Simulation summary

NbIrCuIn in No. 216 by DFT-r2SCAN => stiffness coefficient c11 202 GPa, stiffness coefficient c12 194 GPa, stiffness coefficient c44 85.7 GPa
Zn2MnWO6 in R3 by r²SCAN+U => stiffness coefficient c15 3.8 GPa
La3NiSiS7 in No. 1 by DFT-r2SCAN => stiffness coefficient c24 2.7 GPa, stiffness coefficient c25 3.9 GPa, stiffness coefficient c26 -1.6 GPa, stiffness coefficient c34 -3.5 GPa, stiffness coefficient c35 -3.7 GPa, stiffness coefficient c36 1.5 GPa
CaNiSn2 in No. 63 by DFT-r2SCAN => stiffness coefficient c44 22.6 GPa, stiffness coefficient c55 58.7 GPa, stiffness coefficient c66 31.0 GPa
Sr2MnSnSe5 in Cmc21 by r²SCAN+rVV10 => stiffness coefficient c44 21.1 GPa, stiffness coefficient c55 23.8 GPa, stiffness coefficient c66 19.3 GPa
ordered HfTa0.5Nb0.5Ge in No. 71 by DFT-r2SCAN => stiffness coefficient c44 82.4 GPa, stiffness coefficient c55 84.1 GPa, stiffness coefficient c66 154 GPa
V2S in P4/nmm by r²SCAN+rVV10 => stiffness coefficient c11 307 GPa, stiffness coefficient c12 81.8 GPa, stiffness coefficient c13 20.9 GPa, stiffness coefficient c33 67.9 GPa, stiffness coefficient c44 31.9 GPa, stiffness coefficient c66 132 GPa
ScNiRh4Ga2 in No. 123 by DFT-r2SCAN => stiffness coefficient c11 328 GPa, stiffness coefficient c12 115 GPa, stiffness coefficient c13 151 GPa, stiffness coefficient c33 296 GPa, stiffness coefficient c44 91.0 GPa, stiffness coefficient c66 74.6 GPa
Magnéli phase V6O11 by r²SCAN+U => stiffness coefficient c24 -5.9 GPa, stiffness coefficient c25 -5.1 GPa, stiffness coefficient c26 13.2 GPa, stiffness coefficient c34 20.7 GPa, stiffness coefficient c35 -10.3 GPa, stiffness coefficient c36 -13.0 GPa
CaPdPtGe2 in P4/nmm by DFT-r2SCAN => stiffness coefficient c11 152 GPa, stiffness coefficient c12 67.1 GPa, stiffness coefficient c13 109 GPa, stiffness coefficient c33 147 GPa, stiffness coefficient c44 37.0 GPa, stiffness coefficient c66 19.1 GPa
C14H14MnN2O5S2 in No. 15 by r²SCAN+rVV10 => stiffness coefficient c44 6.7 GPa, stiffness coefficient c55 14.5 GPa, stiffness coefficient c66 4.7 GPa, stiffness coefficient c15 12.9 GPa, stiffness coefficient c25 -2.2 GPa, stiffness coefficient c35 2.1 GPa
Cu2FeGeTe4 in No. 121 by r²SCAN+rVV10 => stiffness coefficient c11 77.0 GPa, stiffness coefficient c12 49.5 GPa, stiffness coefficient c13 46.0 GPa, stiffness coefficient c33 77.0 GPa, stiffness coefficient c44 31.3 GPa, stiffness coefficient c66 35.7 GPa